compound; case; functional; remark; r(F-Cl) [Å]; height above the topmost non-hydrogen atom of the adsorbate-free surface [Å]
hydroxylated monoclinic ZrO2(-111), with 4.5 bridging OH per nm²; "F atom (in ClF; bonded to Cl) of reacted ClF3 (split into ClF (on O) and 2 × F (on Zr)), coverage 0.75 per nm²"; r²SCAN+rVV10; other products may be lower; 1.88; 2.8